Q: What does r²SCAN on PBEsol geometries give for N lattice sites left vacant at random in Mo2N [I41/amd] (12.0 defects per 100 lattice sites, i.e. 36% of the N sublattice) (remark: the perfect host distorts too; even the perfect host changes shape in PBEsol, so it may not keep this structure; a cell changed shape, which a film might not allow)?
A: The rough share of the projected density of states at the Fermi level (on Mo) is 98 % and the rough share of the projected density of states at the Fermi level (on N) is 2 %.

Task: estimate the PBE0-D3(BJ)/SMD//B3LYP-D4 result for the aqueous cleavage of the Ge-Ge bond of Ge(GeH3)(OH)2-GeH3 (a cluster model of germanium) by HF with H3O⁺ (microsolvated by 3 additional H2O, c(preassociated etchant) = 1 mol/L, associative path) (remark: this method missed its lab check).
Answer: Gibbs energy of the reactant complex relative to the separated reactants (25 °C) -1.7 kJ/mol, Gibbs energy of the first transition state relative to the separated reactants (Ge-F forms and 2 H transfers, 25 °C) 34.4 kJ/mol, Gibbs energy of the first intermediate relative to the separated reactants (adduct, 25 °C) 10.5 kJ/mol, Gibbs energy of the second transition state relative to the separated reactants (Ge-Ge breaks and 2 H transfers, 25 °C) 142.6 kJ/mol, Gibbs energy of the second intermediate relative to the separated reactants (with the bond broken and a new group on the center, 25 °C) 137.4 kJ/mol and Gibbs energy of the product complex relative to the separated reactants (25 °C) 1.5 kJ/mol

Task: estimate the ωB97M-V//r²SCAN+rVV10 result for the reaction NiI2* → Ni vacancy + NiI2(g) at a top Ni atom (originally bonded to 5 Cl) on NiCl2(10-14) (1.44 nm² cell) (remark: not checked against measurements).
Answer: desorption energy of the etch product 3.29 eV

Q: What does PW6B95-D3(BJ)//ωB97X-D3(BJ) give for the product-side complex on the gas-phase ligand-exchange pathway from Ti(CH3)Cl3 + BH3 to TiHCl3 + BH2CH3 (singlet spin state) (remark: not checked against measurements)?
A: The enthalpy at 298 K relative to the separated reactants is -173.9 kJ/mol.

Task: estimate the r²SCAN+rVV10 result for a gain peak (mostly the antisymmetric N-H stretch of NH2 bonded to Si) in the infrared difference spectrum (after less before, reacting groups only, field normal to the surface, 20 cm-1 line width) of the step N-H* + HfCl4 → N-HfCl3* + HCl on (NH2 + H)/Si(100)-(2×1) with one pair on every dimer and all pairs oriented alike along the row (cell covering 1.2 square nanometres) (remark: the product may have lower forms).
Answer: harmonic wavenumber 3584 cm-1

Q: What does RPBE//rev-vdW-DF2 give for CH3CCHC on Ru(10-11) (remark: the same calculation in rev-vdW-DF2 missed its lab check)?
A: The formation energy (against CH4(g) and H2(g)) is 4.08 eV.

Q: What does PBEsol give for δ′-LiAl3 (remark: not checked against measurements)?
A: The electron-phonon coupling constant λ is 0.373, the transport electron-phonon coupling constant λ_tr is 0.336 and the logarithmic average phonon energy ω_log is 26.3 meV.

Q: What does PBEsol give for the band of the rock of CH3 bonded to N (the 2nd highest in wavenumber of 3 such; one mode per cell) at the reacting site after the step O-Hf(C5H5)(NMe2)2* → O-HfH(C5H5)(NMe2)* + MeN=CH2 (earlier: HfCp(NMe2)3 binds at O-H and loses NMe2 as HNMe2) on α-cristobalite SiO2(101) with a single-silanol density of 4.9 nm⁻² (cell covering 1.6 square nanometres) (remark: such values missed their lab check in r2SCAN+rVV10; the product may have lower forms)?
A: The harmonic wavenumber is 1097 cm-1.

Task: estimate the B2GP-PLYP-D3(BJ)//ωB97X-D3(BJ) result for the gas-phase dissociation RhH(OAc)2 → RhH(OAc) + OAc (remark: not checked against measurements).
Answer: bond dissociation energy at 0 K 4.15 eV

Task: estimate the HSE06 on r²SCAN geometries result for a Zn atom (with a share of the trapped electrons; neighbours O at 1.95, 1.98 and 2.37 Å; nearest metal Zn at 2.41 Å; 2.38 Å from the defect) at interstitial H (charge -1; as a hydroxyl; nearest metals Zn at 2.4 Å, Zn at 2.4 Å, Zn at 2.6 Å, Zn at 2.6 Å and Zn at 2.7 Å) in amorphous Ga-Zn-O with Ga:Zn = 1:5 (remark: such values missed their lab check; a learned potential made the glass; metals trap two of the electrons, and in HSE06 such forms are almost never as stable as charge +1; includes a lasting rearrangement of the glass).
Answer: quadrupole coupling C_Q of ⁶⁷Zn 35.2 MHz and field-gradient asymmetry η 0.66

Q: What does PBEsol on rescaled r²SCAN geometries give for a neutral vacancy on the Os sublattice in AlOs [Pm-3m] (μ_Os taken from the elemental phase) (remark: not checked against measurements)?
A: The formation energy is 1.4 eV.

Task: estimate the r2SCAN result for an O vacancy close to the o-Hf0.5Zr0.5O2(100)/a-SiO2 heterointerface (4.6 Å into the amorphous SiO2 from interface 2, at a site bonded to 2 Si, Fermi level at the VBM of orthorhombic Hf0.5Zr0.5O2, against O2 molecules) (remark: one site in one model; not checked against measurements).
Answer: formation energy (charge +1) 5.41 eV and formation energy (charge 0) 5.42 eV

Q: What does r²SCAN+rVV10 with PBEsol's Born charges and ε∞ give for Ca-substituted perovskite SrTiO3 (2 Ca on Sr sites per 8 formula units) (one quasi-random cell, stress-free, space group Pmm2, pseudocubic axes a ≤ b ≤ c, single domain at 0 K and fixed strain) (remark: this method missed its lab check; the perovskite cell's tilts and polarity may come from its cation order; the cell is polar, so this may be a frozen ferroelectric's response; omits the quantum motion that keeps real SrTiO3 non-polar)?
A: The permittivity between fields of ±1 MV/cm (along a) is 216, the polarization induced by 1 MV/cm (along a) is 19.06 μC/cm² and the energy density stored at 1 MV/cm (along a) is 6.48 J/cm³.

Q: What does HSE06 give for Cl on the O site complexed with Li on the Ga site in beta-Ga2O3 [C2/m] (ground-state configuration in each charge state) (remark: not checked against measurements)?
A: The relaxation volume (charge 0) is 9.2 Å³.

Task: estimate the r²SCAN + Boltzmann transport result for In2PdLi [Fm-3m] (remark: this method missed its lab check).
Answer: electron mean free path at 295 K, as ρλ over the phonon-limited resistivity 12.7 nm and current-weighted electron mean free path at 295 K 13.8 nm

Q: What does LAK + Boltzmann transport with a constant mean free path give for GaBaGe [P63/mmc] (r2SCAN-relaxed structure) (remark: not checked against measurements)?
A: The transverse orbital magnetoresistance Δρ/ρ (averaged over three axes, with field times mean free path at 100 T nm) is 0.78 %, the transverse orbital magnetoresistance Δρ/ρ (averaged over three axes, with field times mean free path at 1000 T nm) is 32 %, the longitudinal orbital magnetoresistance Δρ/ρ (averaged over three axes, with field times mean free path at 100 T nm) is 0.15 % and the longitudinal orbital magnetoresistance Δρ/ρ (averaged over three axes, with field times mean free path at 1000 T nm) is 6.4 %.

Q: What does optB88-vdW//r²SCAN+rVV10 give for the reaction Ru(EtCp)2 → C14H17Ru* + H* (by C-H scission; Ru(EtCp)2 = bis(ethylcyclopentadienyl)ruthenium) at a full inhibitor layer of trichloro(propyl)silane (bound by Si(nPr)Cl3 → SiC3H7Cl2* + Cl*; 2.0 per nm²), less one molecule per cell, on clean (111) facet of Cu (cell footprint 1.48 nm²) (remark: not checked against measurements; the inhibitors move aside, over an unknown barrier)?
A: The reaction energy (from the separated reactants to the adsorbed products) is -0.92 eV.

Q: What does harmonic transition-state theory on RPBE//rev-vdW-DF2 give for the reaction MoBr4* + H* → MoBr3* + HBr* on Si-terminated tetragonal MoSi2(112) (remark: only an estimate, as no saddle converged; further bonds break past the saddle)?
A: The log10 of the forward rate constant in s⁻¹ (200 °C, per site at unit coverages) is -1.9, the log10 of the forward rate constant in s⁻¹ (300 °C, per site at unit coverages) is 0.7, the log10 of the forward rate constant in s⁻¹ (400 °C, per site at unit coverages) is 2.6 and the log10 of the backward rate constant in s⁻¹ (300 °C, per site at unit coverages) is -3.9.

Task: estimate the PBEsol result for the 180° DW on (010) in o-Hf0.5Zr0.5O2 (Pca21) (with the tetragonal pattern reversed and the polar layers in register, which is locally Pbca, cations ordered in planes that alternate along c) (remark: not checked against measurements).
Answer: wall energy -24.1 mJ/m², barrier for the whole wall to move one step (with oxygen crossing the cation plane) 209.3 mJ/m² and change in polarization across the wall (with oxygen crossing the cation plane) 134.1 μC/cm²

Task: estimate the PBE0-D3(BJ) result for the gas-phase reaction Ir(iPr-amd)(chd) → Ir(iPr-amd) + chd (chd: 1,3-cyclohexadiene, iPr-amd: N,N'-diisopropylacetamidinato).
Answer: shortest Ir-C distance to the leaving ligand in the reactant 2.077 Å, longest Ir-C distance to the leaving ligand in the reactant 2.123 Å, total Wiberg-Mayer bond order to the leaving ligand 2.14, Bader charge on the leaving ligand in the reactant -0.23 e and electronic dissociation energy to unrelaxed fragments 609 kJ/mol

Q: What does B2GP-PLYP-D3(BJ)//ωB97X-D3(BJ) give for the gas-phase dissociative ionization e⁻ + GeH4 → GeH3⁺ + H + 2 e⁻ (remark: not checked against measurements)?
A: The thermochemical threshold energy at 0 K is 11.42 eV.

Task: estimate the r²SCAN ΔSCF on r²SCAN+rVV10 geometries result for a Cl atom (bonded to Hf of the surface) of reacted HfCl4 (split into Cl3Hf (on Hf and O) and Cl (on Hf)) on hydroxyl-covered monoclinic HfO2(-111) with OH densities of 2.3 nm⁻² (terminal) and 2.3 nm⁻² (bridging) (adsorbed at an areal density of 0.76/nm²) (remark: not checked against measurements; other products may be lower).
Answer: core-level Cl 2p3/2 binding-energy shift (relative to Cl bonded to Hf in gaseous HfCl4) -3.57 eV, initial-state part of the Cl 2p3/2 shift (relative to Cl bonded to Hf in gaseous HfCl4) -2.30 eV and final-state (screening) part of the Cl 2p3/2 shift (relative to Cl bonded to Hf in gaseous HfCl4) -1.27 eV

Q: What does transition-state theory on ωB97M(2)//PBE0-D3(BJ) give for the gas-phase reaction BiCl3 + HF → BiFCl2 + HCl (remark: not checked against measurements; the barrier from the reactants' complex may be much higher)?
A: The log10 of the rate per molecule in s⁻¹ under 100 Pa of the co-reactant (200 °C) is -1.5, the log10 of the rate per molecule in s⁻¹ under 100 Pa of the co-reactant (300 °C) is -0.7 and the log10 of the rate per molecule in s⁻¹ under 100 Pa of the co-reactant (400 °C) is -0.1.

Task: estimate the r²SCAN+rVV10 result for a full inhibitor layer of acetone (bound by acetone → C3H5O* + ½ H2) on clean (110) facet of Mo (in-plane cell area 1.54 nm², areal density of 4.6 molecules/nm²) (remark: this method missed its lab check on layers' densities and losses).
Answer: mean reaction energy per molecule -1.77 eV and reaction energy of putting back the most weakly held molecule -1.31 eV

Task: estimate the PBE0-D3(BJ)//ωB97X-D3(BJ) result for dissociative electron attachment to gas-phase SO2I2 yielding SOI2⁻ + O (remark: not checked against measurements).
Answer: thermochemical threshold energy at 0 K 1.06 eV

Task: estimate the r2SCAN result for NiAl [Pm-3m] (under a constant hydrostatic pressure of 4 GPa, in tension along [111], other stresses relaxed, stress and strain counted from the hydrostatic state).
Answer: strain enthalpy (at 1% tensile strain) 1.2 meV/atom, strain enthalpy (at 2.5% tensile strain) 7.1 meV/atom, strain enthalpy (at 5% tensile strain) 26.2 meV/atom, strain enthalpy (at 7.5% tensile strain) 54.7 meV/atom, strain enthalpy (at 10% tensile strain) 90.1 meV/atom and strain enthalpy (at 12.5% tensile strain) 130.4 meV/atom

Task: estimate the r²SCAN-D4//ωB97X-D3(BJ) result for the gas-phase protolysis Ir(EtCp)(chd) + CH3OH → Ir(CH3O)(chd) + EtCpH (EtCpH: 1-ethylcyclopentadiene, chd: 1,3-cyclohexadiene) (remark: the same calculation in ωB97M-V missed its lab check on activation energies; the saddle lies below the separated products; part of the path wasn't followed, so the barrier may be higher).
Answer: activation enthalpy at 298 K (from separated reactants, singlet path) 105.0 kJ/mol

Q: What does rev-vdW-DF2 give for N interstitial within a freestanding 2H-MoS2 monolayer (remark: the same atoms are lower as another defect; such values missed their lab check)?
A: The transition level above valence band (+1/0) is 0.16 eV, the transition level below conduction band (+1/0) is 1.57 eV, the transition level relative to the vacuum level (+1/0) is -6.00 eV, the transition level above valence band (0/-1) is 1.29 eV, the transition level below conduction band (0/-1) is 0.44 eV and the transition level relative to the vacuum level (0/-1) is -4.87 eV.

Q: What does r²SCAN+rVV10 give for pyrrole adsorbed on hydroxylated anatase TiO2(001), with 4.7 terminal OH per nm² (molecularly adsorbed at 0.78 per nm²) (remark: not checked against measurements; the real surface's reconstruction is left out)?
A: The adsorption energy (negative if bound) is -0.72 eV.

Q: What does CCSD(T)//ωB97X-D3(BJ) give for gaseous InHBr (name: bromohydridoindium) (remark: not checked against measurements)?
A: The vertical ionization energy is 8.19 eV, the adiabatic ionization energy is 7.26 eV, the vertical electron affinity is 1.79 eV, the adiabatic electron affinity is 2.29 eV and the anion vertical detachment energy is 2.59 eV.

Q: What does r2SCAN give for LuRuB4 [Pbam] (r2SCAN structure, axes c < a < b)?
A: The ballistic conductance per area (across the (001) plane) is 0.225 ×10¹⁵ S/m², the ballistic conductance per area (across the (100) plane) is 0.269 ×10¹⁵ S/m², the ballistic conductance per area (across the (010) plane) is 0.254 ×10¹⁵ S/m², the ballistic conductance per area (across the (110) plane) is 0.270 ×10¹⁵ S/m², the ballistic conductance per area (across the (101) plane) is 0.247 ×10¹⁵ S/m² and the ballistic conductance per area (across the (011) plane) is 0.233 ×10¹⁵ S/m².

Q: What does transition-state theory on rev-vdW-DF2//r²SCAN+rVV10 give for the reaction Ge2H6(g) → GeH3* + GeH3* (dissociative adsorption) at the two atoms of one dimer (bare Ge and bare Ge) on hydrogen-passivated (2×1) reconstruction of the germanium (001) surface, outside the reaction site (cell cross-section 2.56 nm² parallel to the surface) (remark: r2SCAN+rVV10 missed its lab check on barriers)?
A: The log10 of the rate of crossing the barrier in s⁻¹ (from the gas at 1 Torr, per free site, 300 °C) is -2.3, the log10 of the rate of crossing the barrier in s⁻¹ (from the gas at 1 Torr, per free site, 400 °C) is -1.7, the log10 of the rate of crossing the barrier in s⁻¹ (from the gas at 1 Torr, per free site, 500 °C) is -1.2, the log10 of the rate constant of crossing the barrier in s⁻¹ (from the adsorbed state, 300 °C) is 4.9, the log10 of the rate constant of crossing the barrier in s⁻¹ (from the adsorbed state, 400 °C) is 6.1 and the log10 of the rate constant of crossing the barrier in s⁻¹ (from the adsorbed state, 500 °C) is 6.9.